First-principles data

- Si(100)-(2×1), with one F on each dimer atom, one impact of a neutral 25 eV Ar atom, incident along the normal, aimed at a point 0.1 Å from the highest Si atom, on a line that passes 0.59 Å from F 1.5 Å above the top and 0.10 Å from Si at the top, slab at 0 K, depths below the host's highest atom, negative above it: r²SCAN molecular dynamics (remark: one trajectory, not a mean) projectile dNN (t = 42.2 fs) 2.32 angstrom, projectile dNN (t = 61.6 fs) 2.23 angstrom, projectile dNN (t = 103.5 fs) 3.14 angstrom, projectile dNN (t = 146.3 fs) 2.75 angstrom, projectile dNN (t = 215.3 fs) 3.18 angstrom, projectile dNN (t = 247.4 fs) 3.51 angstrom
- pristine Pt(111), one impact of a neutral 6.8 eV Xe atom, incidence angle 30° from the surface normal, impact parameters 1.75 and 1.50 Å to two top-layer Pt atoms, slab at 0 K, depth measured from the topmost host atom, positive inward: r²SCAN molecular dynamics (remark: one trajectory, not a mean) projectile dNN (t = 113.5 fs) 2.38 angstrom, projectile dNN (t = 149.5 fs) 2.49 angstrom, projectile dNN (t = 209.5 fs) 3.20 angstrom, projectile dNN (t = 269.5 fs) 3.63 angstrom, projectile dNN (t = 299.5 fs) 3.96 angstrom, projectile dNN (t = 359.5 fs) 4.77 angstrom
- pristine Mo(110), one impact of a neutral 25 eV Ar atom, incidence: normal, impact parameters: 0.87 Å (first-layer Mo) and 0.84 Å (Mo, 2.1 Å deep), slab temperature: 0 K, depth origin: topmost host atom, positive downward: r²SCAN molecular dynamics (remark: one trajectory, not a mean) projectile dNN (t = 1.2 fs) 4.21 angstrom, projectile dNN (t = 7.1 fs) 3.58 angstrom, projectile dNN (t = 13 fs) 2.95 angstrom, projectile dNN (t = 19 fs) 2.34 angstrom, projectile dNN (t = 25.3 fs) 1.78 angstrom, projectile dNN (t = 30 fs) 1.60 angstrom
- graphite(0001), one impact of a neutral 14 eV Ar atom, incident at 45° from the normal, on a line that passes 1.90 Å from C at the top and 1.47 Å from C at the top, slab at 0 K, depths below the host's highest atom, negative above it: r²SCAN molecular dynamics (remark: one trajectory, not a mean) projectile dNN (t = 1.3 fs) 3.46 angstrom, projectile dNN (t = 9.2 fs) 2.94 angstrom, projectile dNN (t = 17.2 fs) 2.50 angstrom, projectile dNN (t = 25.5 fs) 2.26 angstrom, projectile dNN (t = 34.8 fs) 2.18 angstrom, projectile dNN (t = 39.1 fs) 2.09 angstrom
- pristine W(100), one impact of a neutral 15 eV He atom, incidence: normal, impact parameters: 0.46 Å (first-layer W) and 1.80 Å (W, 1.5 Å deep), slab temperature: 0 K, depth origin: topmost host atom, positive downward: r²SCAN molecular dynamics (remark: one trajectory, not a mean) projectile dNN (t = 14.8 fs) 1.89 angstrom, projectile dNN (t = 17.3 fs) 2.50 angstrom, projectile dNN (t = 19.9 fs) 2.78 angstrom, projectile dNN (t = 22.4 fs) 3.16 angstrom, projectile dNN (t = 27.4 fs) 3.57 angstrom, projectile dNN (t = 29.8 fs) 3.92 angstrom
- uncovered (-111) face of HfO2 in the monoclinic phase, one impact of a neutral 25 eV Cl atom, incidence along the surface normal, impact parameter 0.80 Å with respect to O at 1.2 Å depth and 1.59 Å with respect to Hf at 1.2 Å depth, surface temperature 0 K, depth counted downward from the top host atom: r²SCAN molecular dynamics (remark: one trajectory, not a mean) projectile dNN (t = 31.2 fs) 1.50 angstrom, projectile dNN (t = 40.4 fs) 1.97 angstrom, projectile dNN (t = 90.2 fs) 2.33 angstrom, projectile dNN (t = 116.6 fs) 2.47 angstrom, projectile dNN (t = 140.2 fs) 2.64 angstrom, projectile dNN (t = 203.8 fs) 2.59 angstrom
- Si3N4 (amorphous, rearranged, with NH2 and NH), one impact of a neutral 25 eV Ar atom, incident along the normal, on a line that passes 1.32 Å from N 3.1 Å below the top and 1.86 Å from N 2.8 Å below the top, slab at 0 K, depths below the host's highest atom, negative above it: r²SCAN molecular dynamics (remark: one trajectory, not a mean; a learned potential made the glass) projectile dNN (t = 1.2 fs) 3.04 angstrom, projectile dNN (t = 7.1 fs) 2.95 angstrom, projectile dNN (t = 13 fs) 3.00 angstrom, projectile dNN (t = 19 fs) 2.52 angstrom, projectile dNN (t = 25.2 fs) 2.05 angstrom, projectile dNN (t = 33.8 fs) 1.64 angstrom
- rearranged form of amorphous SiO2 with F, one impact of a neutral 25 eV H atom, incident along the normal, aimed at a point 0.1 Å from the highest Si atom, on a line that passes 0.89 Å from F 0.8 Å above the top and 0.10 Å from Si 0.4 Å below the top, slab at 0 K, depths below the host's highest atom, negative above it: r²SCAN molecular dynamics (remark: one trajectory, not a mean; a learned potential made the glass) projectile dNN (t = 0.1 fs) 2.85 angstrom, projectile dNN (t = 1 fs) 2.26 angstrom, projectile dNN (t = 2 fs) 1.70 angstrom, projectile dNN (t = 2.9 fs) 1.22 angstrom, projectile dNN (t = 3.8 fs) 0.96 angstrom, projectile dNN (t = 4.9 fs) 0.89 angstrom